- Au₃In₂₀CrSe₃₂ in Fmm2: r2SCAN+rVV10 (remark: the magnetic order is undecided) total magnetic moment per atom 0.00 μB/atom
- IrTa₉S₂₀ in P1̄: r2SCAN+rVV10 modulus of rigidity 31 GPa, modulus of elasticity in tension 75 GPa
- NaAgGa₂Al₈S₁₆ in I4̄m2: HSE06 formation energy -1.09 eV atom⁻¹
- PbLa3I3 in I4132: r2SCAN+rVV10 formation energy -1.37 eV atom⁻¹
- Ti₃Al₅ in Cmmm: r²SCAN (remark: the magnetic order is undecided) maximum atomic magnetic moment μ_max 0.46 Bohr magnetons, saturation magnetization 0.07 T, absolute DOS spin polarization at E_F 29 %, energy advantage of parallel spin alignment over the best alternative arrangement 6 meV per magnetic atom
- K₂CuCl₅ in Pnma: r2SCAN+rVV10 modulus of rigidity 11 GPa, modulus of elasticity in tension 29 GPa
- Y₆GaSe₂S₃ in C2/m, neutral V_Ga defect, Ga-rich chemical potentials: r2SCAN+rVV10 energy of formation 2.26 eV
- MnVO4 in C2/c, (011) surface, on: anion: r2SCAN+U ΔE_H* (anion site) -1.66 eV
- K2Ni3F8 in R-3m: r2SCAN+U average volume per atom 14.9 Å^3/atom
- Sr2NiScPO3 in P4/nmm: PBEsol total magnetic moment per atom 0.00 μB/atom
- BiIn₂GaS₆ in P2₁/m, Cdᵢ defect: the study of a defect in DD-RSH-CAM (with r2SCAN+rVV10's lattice and size correction) DD-RSH-CAM donor transition level below the conduction band minimum 0.64 eV, DD-RSH-CAM energy separation between the deepest defect level and the nearer of the VBM and CBM 0.64 eV
- (114) Ca₂Pt₄As₂P surface in I4̄m2: RPBE RPBE adsorption energy of H -0.10 eV, CO adsorption energy (RPBE) -1.078 eV, relative adsorption energy E_ad(H) − E_ad(CO) at the RPBE level 0.98 eV